DFT results

Si(100)-(2×1), with one F on each dimer atom, etch step (*Ge)(*Si)SiF2 + HF(g) → (*Ge)SiF3 + *SiH (HF breaking the Si-Si back bond; once the site has reacted with 1 F2; Ge in place of one of the site's Si neighbours), 1.18 nm² cell / HSE06-D3(BJ)//r2SCAN+rVV10 (remark: its k-points omit Γ, so the gap may be too wide) / calculated gap between the highest occupied and lowest unoccupied levels of the thin slab before reaction, including surface states: 1.91 eV / position of the slab's highest filled level prior to reaction, with the vacuum level set to zero: -7.09 eV / lowest unoccupied orbital energy of the initial slab on the absolute vacuum scale: -5.18 eV / calculated electronic gap of the thin slab model at the TS geometry, counting surface states: 1.67 eV / calculated band gap of the thin slab with adsorbed products, including surface states: 2.03 eV